DFT results

Compound  Symmetry  Theory  Remark  Energy of mixing ΔE_mix (reference states: WAlO₄ and WAlS₄, both in space group Cmmm) [meV/atom]
W₂Al₂SO₇  #44  r²SCAN  doubtful: the cell and its end members may not have kept one structure  209.3